Q: What does r2SCAN+rVV10 give for a-Si$_{23.3}$La$_{8.5}$Al$_{3.5}$O$_{64.7}$ (remark: a learned potential made the glass)?
A: The mass density (ρ) is 3.434 g/cm3, the E-modulus is 65.9 GPa, the mean cationic coordination number ⟨CN⟩ is 4.65, the average bond length d$_{avg}$ is 1.942 Å and the formation energy per atom is -3.20 eV per atom.

Task: estimate the r2SCAN meta-GGA result for cobalt-iron-boron metallic glass (49 at.% Co, 25 at.% Fe and 26 at.% B) (remark: a learned potential made the glass).
Answer: mass density (ρ) 7.847 g/cm3, mean coordination number (MCN) 12.1, average bond length d$_{avg}$ 2.391 Å and formation energy per atom -0.0118 eV per atom

Q: What does r2SCAN meta-GGA give for a-Si$_{20.8}$Al$_{11.8}$B$_{3.2}$O$_{64.2}$ (remark: a learned potential made the glass)?
A: The ε$_{s}$ is 4.77.

Q: What does r2SCAN+rVV10 give for a-La$_{14}$Hf$_{10}$Al$_{7.4}$Ti$_{5.5}$O$_{63.1}$ (remark: a learned potential made the glass)?
A: The mass density (ρ) is 6.265 g/cm3, the E-modulus is 98.3 GPa, the mean cationic coordination number ⟨CN⟩ is 6.04, the average bond length d$_{avg}$ is 2.216 Å and the formation energy per atom is -3.60 eV per atom.

Task: estimate the r2SCAN+rVV10 result for amorphous La53Al29Sr18 oxynitride with 16% N (remark: a learned potential made the glass).
Answer: mass density (ρ) 5.187 g/cm3, E-modulus 76.9 GPa, mean cationic coordination number ⟨CN⟩ 5.50, average bond length d$_{avg}$ 2.352 Å and formation energy per atom -3.09 eV per atom

Q: What does r2SCAN meta-GGA give for amorphous Si67B16Mg12Ge5 oxide (remark: a learned potential made the glass)?
A: The ε$_{s}$ is 4.62.

Q: What does r2SCAN with HSE06's shift give for a-La$_{18.2}$Zr$_{7.6}$Hf$_{6.5}$Ti$_{4}$O$_{63.6}$ (remark: a learned potential made the glass)?
A: The calculated Tauc gap is 4.77 eV and the index of refraction (n) for 633 nm light is 2.091.

Q: What does r2SCAN meta-GGA give for a-Zn$_{26.8}$Ga$_{18.6}$O$_{54.6}$ (remark: a learned potential made the glass)?
A: The ε$_{s}$ is 11.4.

Task: estimate the r2SCAN meta-GGA result for a-Sn$_{24}$Mg$_{9.1}$Si$_{3.3}$O$_{63.6}$ (remark: a learned potential made the glass).
Answer: ε$_{s}$ 12.1

Task: estimate the r2SCAN with HSE06's shift result for amorphous germanium-tellurium-selenium (21 at.% Ge, 51 at.% Te and 28 at.% Se) (remark: a learned potential made the glass; this method failed a lab check: Tauc gap, between like materials).
Answer: calculated Tauc gap 0.880 eV

Task: estimate the r2SCAN+rVV10 result for a-IZO (In:Zn = 56:44) (remark: a learned potential made the glass).
Answer: mass density (ρ) 6.389 g/cm3, E-modulus 102 GPa, mean cationic coordination number ⟨CN⟩ 4.97, average bond length d$_{avg}$ 2.094 Å and formation energy per atom -1.68 eV per atom

Task: estimate the r2SCAN meta-GGA result for amorphous Fe56Co23B21 (remark: a learned potential made the glass).
Answer: mass density (ρ) 7.577 g/cm3, mean coordination number (MCN) 12.2, average bond length d$_{avg}$ 2.455 Å and formation energy per atom 0.00687 eV per atom

Task: estimate the r2SCAN+rVV10 result for amorphous germanium-arsenic-tellurium (22 at.% Ge, 7 at.% As and 71 at.% Te) (remark: a learned potential made the glass).
Answer: mass density (ρ) 5.339 g/cm3, E-modulus 18.6 GPa, mean coordination number (MCN) 2.59, average bond length d$_{avg}$ 2.679 Å and formation energy per atom 0.0804 eV per atom

Q: What does r2SCAN with HSE06's shift give for amorphous germanium-selenium (43 at.% Ge and 57 at.% Se) (remark: a learned potential made the glass)?
A: The index of refraction (n) for 1550 nm light is 3.022.

Q: What does r2SCAN with HSE06's shift give for amorphous indium-germanium-selenium (6 at.% In, 5 at.% Ge and 89 at.% Se) (remark: a learned potential made the glass)?
A: The index of refraction (n) for 1550 nm light is 2.763.

Task: estimate the r2SCAN with HSE06's shift result for a-ZTO (Sn:Zn = 51:49) (remark: a learned potential made the glass).
Answer: index of refraction (n) for 633 nm light 2.060